Simulation summary

amorphous InGaZnO4 (cooled at 3 K/ps), Ga atom (bonded to 4 O; to 5 O without the defect; 2.38 Å from the defect) at an O vacancy (charge 0; the missing O was bonded to 1 In and 2 Ga; nearest metals Ga at 1.7 Å, In at 1.9 Å, Ga at 2.4 Å, In at 3.3 Å and Ga at 3.4 Å) / HSE06 on r2SCAN geometries (remark: such values missed their lab check; a learned potential made the glass) / ⁷¹Ga quadrupole coupling C_Q (eQV_zz/h): -23.6 MHz